First-principles data

When the (001) surface of CsGdSiS4 (P212121) (ending in Cs over S) is calculated with r²SCAN+rVV10, the surface energy σ is 0.26 J/m^2.

When the (001) surface of SrP2 (P21/c) (ending in half a plane of Sr over P) is calculated with r2SCAN meta-GGA, the surface energy σ is 0.77 J/m^2.

We ran r2SCAN meta-GGA on the (001) surface of NaCuZr2F11 (P-1) (ending in half a plane of Na over F) and found that its surface energy σ is 0.43 J/m^2.

We ran r²SCAN+rVV10 on the Ba2SiP2 (001) surface (P21/c, #14) (top layer Si, then Ba) and found that its surface energy σ is 0.77 J/m^2.

We ran r²SCAN+rVV10 on the (0001) surface of Ag2PtF6 (R-3) (ending in 3 F over Ag) and found that its surface energy σ is 0.23 J/m^2.

We ran r2SCAN meta-GGA on the Ru7Sr2O18 (1-11) surface (P-1, #2) (top layer 2 O (out of SrO6), then half a plane of Ru, half a plane of Ru, SrO4 (out of SrO6) and 3 O) and found that its surface energy σ is 1.10 J/m^2.

When the NbZr4Te4 (310) surface (I4/m, #87) (top layer Te, then Zr, Te and Zr) is calculated with r2SCAN meta-GGA, the surface energy σ is 0.59 J/m^2.

When the RuNb2 (11-20) surface (P-3m1, #164) (top layer RuNb2, then RuNb2) is calculated with r2SCAN meta-GGA, the surface energy σ is 2.54 J/m^2.

We ran r2SCAN meta-GGA on the zirconium(IV) silicate (110) surface (I41/amd, #141) (top layer 2 O, then ZrSi) and found that its surface energy σ is 1.41 J/m^2.

We ran r2SCAN meta-GGA on the Ti3CN2 (001) surface (Immm, #71) (top layer half a plane of TiC, then TiN) and found that its surface energy σ is 2.57 J/m^2.

When the ThCr2Si2-type Zn2BaP2 (001) surface (top layer half a plane of Ba, then P) is calculated with r2SCAN meta-GGA (remark: The ionisation energy lies outside the usual range, so it may be wrong), the surface energy σ is 0.59 J/m^2.

We ran r2SCAN meta-GGA on the Ca2PO3N (001) surface (Pnma, #62) (top layer Ca, then 2 O) and found that its surface energy σ is 1.05 J/m^2.

When the In11Sr3 (011) surface (Immm, #71) (top layer half a plane of In, then In and Sr) is calculated with r2SCAN meta-GGA, the surface energy σ is 0.54 J/m^2.

When the DyAsTe (101) surface (Pnma, #62) (top layer DyTe, then Te) is calculated with r2SCAN meta-GGA, the surface energy σ is 0.68 J/m^2.

When the CsCl-type AuSc (111) surface (top layer half a plane of Au, then Sc) is calculated with r2SCAN meta-GGA, the surface energy σ is 1.33 J/m^2.

We ran r2SCAN meta-GGA on the 2H AlCu3 martensite (100) surface (top layer AlCu3, then AlCu3) and found that its surface energy σ is 1.52 J/m^2.

When the VMgO3 (101) surface (Cmcm, #63) (top layer VMgO3, then VMgO3) is calculated with r2SCAN meta-GGA, the surface energy σ is 0.88 J/m^2.

When the Ca9Ge3N2 (10-10) surface (P-3m1, #164) (top layer half a plane of CaGe, then 2 Ca) is calculated with r2SCAN meta-GGA, the surface energy σ is 0.79 J/m^2.

We ran r2SCAN meta-GGA on the Co3Ge4 (20-1) surface (C2/m, #12) (top layer Ge, then Ge and Co) and found that its surface energy σ is 1.37 J/m^2.

When the Sc4BaSi5O17 (100) surface (P21/m, #11) (top layer 2 O, then Sc2O7) is calculated with r2SCAN meta-GGA, the surface energy σ is 1.07 J/m^2.

When the (0001) surface of InF3 (R-3c) (ending in half a plane of F over In) is calculated with r2SCAN meta-GGA, the surface energy σ is 1.01 J/m^2.

We ran r2SCAN meta-GGA on the BeMgO2 (100) surface (Pna21, #33) (top layer MgO, then Be) and found that its surface energy σ is 1.28 J/m^2.

We ran r²SCAN+rVV10 on the C10H8CoN2S2 (110) surface (C2/c, #15) (top layer H, then H, C, C, H, CoN, N, CH, C, S and C2S) and found that its surface energy σ is 0.45 J/m^2.

When the (10-14) surface of MgZr2N (R-3m) (ending in Zr over MgN) is calculated with r2SCAN meta-GGA, the surface energy σ is 1.41 J/m^2.